DFT results

r2SCAN+rVV10 run on Ba3Sc2Bi4 (C2/m) finished: lattice vibrational free energy at 50 K = 16 meV/atom, lattice vibrational free energy at 100 K = 6 meV/atom, lattice vibrational free energy at 200 K = -27 meV/atom, lattice vibrational free energy at 298 K = -73 meV/atom, lattice vibrational free energy at 600 K = -256 meV/atom, lattice vibrational free energy at 1000 K = -560 meV/atom
r2SCAN+rVV10 run on NaCl-type NdTe finished: lattice vibrational free energy at 50 K = 17 meV/atom, lattice vibrational free energy at 100 K = 8 meV/atom, lattice vibrational free energy at 200 K = -23 meV/atom, lattice vibrational free energy at 298 K = -66 meV/atom, lattice vibrational free energy at 600 K = -242 meV/atom, lattice vibrational free energy at 1000 K = -536 meV/atom
r2SCAN run on In6ReO12 (R-3) finished: lattice vibrational free energy at 50 K = 61 meV/atom, lattice vibrational free energy at 100 K = 59 meV/atom, lattice vibrational free energy at 200 K = 48 meV/atom, lattice vibrational free energy at 298 K = 29 meV/atom, lattice vibrational free energy at 600 K = -65 meV/atom, lattice vibrational free energy at 1000 K = -247 meV/atom
r2SCAN run on Li3PS4 (Pmn21) finished: lattice vibrational free energy at 50 K = 54 meV/atom, lattice vibrational free energy at 100 K = 51 meV/atom, lattice vibrational free energy at 200 K = 40 meV/atom, lattice vibrational free energy at 298 K = 20 meV/atom, lattice vibrational free energy at 600 K = -81 meV/atom, lattice vibrational free energy at 1000 K = -271 meV/atom
r2SCAN run on CdGeN2 (I-42d) finished: lattice vibrational free energy at 50 K = 71 meV/atom, lattice vibrational free energy at 100 K = 69 meV/atom, lattice vibrational free energy at 200 K = 59 meV/atom, lattice vibrational free energy at 298 K = 41 meV/atom, lattice vibrational free energy at 600 K = -46 meV/atom, lattice vibrational free energy at 1000 K = -217 meV/atom
r2SCAN run on CuAl (C2/m) finished: lattice vibrational free energy at 50 K = 38 meV/atom, lattice vibrational free energy at 100 K = 36 meV/atom, lattice vibrational free energy at 200 K = 21 meV/atom, lattice vibrational free energy at 298 K = -4 meV/atom, lattice vibrational free energy at 600 K = -121 meV/atom, lattice vibrational free energy at 1000 K = -336 meV/atom
r2SCAN+U run on CoSO4 (Pnma) finished: lattice vibrational free energy at 50 K = 92 meV/atom, lattice vibrational free energy at 100 K = 91 meV/atom, lattice vibrational free energy at 200 K = 83 meV/atom, lattice vibrational free energy at 298 K = 69 meV/atom, lattice vibrational free energy at 600 K = -6 meV/atom, lattice vibrational free energy at 1000 K = -156 meV/atom
r2SCAN run on Hf2FePtSb2 (I-42d) finished: lattice vibrational free energy at 50 K = 29 meV/atom, lattice vibrational free energy at 100 K = 25 meV/atom, lattice vibrational free energy at 200 K = 5 meV/atom, lattice vibrational free energy at 298 K = -25 meV/atom, lattice vibrational free energy at 600 K = -163 meV/atom, lattice vibrational free energy at 1000 K = -405 meV/atom